Computed values

formula  system  method  remark  result
bare Ni(111)  ordered monolayer of the alkyne C20H38 (R-C≡CH → RCC* + ½ H2, R = octadecyl)  optB88-vdW on rev-vdW-DF2 geometries  this kind of calculation missed its lab check  energetically most favorable coverage on a per-molecule basis (out of 3.85, 4.81 and 5.5) 3.85 molecules/nm²
bare rutile SnO2(110)  ordered monolayer of the carboxylic acid C7H6O2 (R-COOH → RCOO* + H*, R = phenyl, H* on a surface anion)  BEEF-vdW on rev-vdW-DF2 geometries  this kind of calculation missed its lab check; sensitive to the slab's thickness  energetically most favorable coverage on a per-molecule basis (out of 2.33, 3.11 and 4.66) 2.33 molecules/nm²
H-terminated Si(110) (one H per surface Si atom)  ordered monolayer of the alkene C20H40 (Si-H* + R-CH=CH2 → Si-CH2CH2R*, R = octadecyl)  r²SCAN+rVV10 on rev-vdW-DF2 geometries  this kind of calculation missed its lab check  packing density with the lower energy per molecule (3.19 vs. 4.79) 4.79 molecules/nm²
(111) face of bare aluminum  ordered monolayer of the carboxylic acid C13H26O2 (R-COOH → RCOO* + ½ H2, R = dodecyl)  optB88-vdW on rev-vdW-DF2 geometries  this kind of calculation missed its lab check  energetically most favorable coverage on a per-molecule basis (out of 3.63, 4.15 and 4.84) 4.15 molecules/nm²
unfunctionalized NiAl(110)  ordered monolayer of the phosphonic acid C6H2F5O3P (R-PO(OH)2 → RPO3H* + ½ H2, R = pentafluorophenyl)  optB88-vdW on rev-vdW-DF2 geometries  this kind of calculation missed its lab check  energetically most favorable coverage on a per-molecule basis (out of 2.89, 3.46 and 4.33) 2.89 molecules/nm²
α-Al$_{2}$O$_{3}$ (surface orientation (1$\bar{1}$02), no adsorbates)  ordered monolayer of the thiol C12H26S (R-SH → RS* + H*, R = dodecyl, H* on a surface anion)  BEEF-vdW on rev-vdW-DF2 geometries  this kind of calculation missed its lab check  packing density with the lower energy per molecule (2.74 vs. 4.11) 2.74 molecules/nm²
clean hexagonal La$_{2}$O$_{3}$(0001)  ordered monolayer of the phosphonic acid C12H27O3P (R-PO(OH)2 → RPO3H* + H*, R = dodecyl, H* on a surface anion)  BEEF-vdW on rev-vdW-DF2 geometries  this kind of calculation missed its lab check; at one density or more, protons moved, so the layer isn't quite the equation's product; at one density or more, includes a rearrangement of the surface  energetically most favorable coverage on a per-molecule basis (out of 2.99, 3.74 and 4.99) 2.99 molecules/nm²
bare CoSi2(111), ending in a Si-Co-Si trilayer  ordered monolayer of the phosphonic acid C8H19O3P (R-PO(OH)2 → RPO3H* + ½ H2, R = octyl)  optB88-vdW on rev-vdW-DF2 geometries  this kind of calculation missed its lab check; at one density or more, a packing that reacted further is lower, so the layer may not last; at one density or more, a proton has passed between the heads, so the equation gives their average form; at one density or more, includes a rearrangement of the surface  packing density with the lower energy per molecule (3.28 vs. 4.1) 4.10 molecules/nm²
bare rutile TiO2(110)  ordered monolayer of the carboxylic acid C13H23F3O2 (R-COOH → RCOO* + H*, R = 12,12,12-trifluorododecyl, H* on a surface anion)  BEEF-vdW on rev-vdW-DF2 geometries  this kind of calculation missed its lab check; sensitive to the slab's thickness; at one density or more, not every molecule is bonded to the surface; at one density or more, protons moved, so the layer isn't quite the equation's product  energetically most favorable coverage on a per-molecule basis (out of 2.61, 3.49 and 3.92) 2.61 molecules/nm²
bare Pt(111)  ordered monolayer of the sulfonic acid C10H5F17O3S (R-SO3H → RSO3* + ½ H2, R = 1H,1H,2H,2H-perfluorodecyl)  r²SCAN+rVV10 on rev-vdW-DF2 geometries  this kind of calculation missed its lab check; at one density or more, includes a rearrangement of the surface  energetically most favorable coverage on a per-molecule basis (out of 2.5, 3 and 3.75) 3.75 molecules/nm²
(111) face of bare rhodium  ordered monolayer of the thiol C11H24OS (R-SH → RS* + ½ H2, R = 11-hydroxyundecyl)  BEEF-vdW on rev-vdW-DF2 geometries  this kind of calculation missed its lab check  energetically most favorable coverage on a per-molecule basis (out of 4.02, 4.6 and 5.36) 4.02 molecules/nm²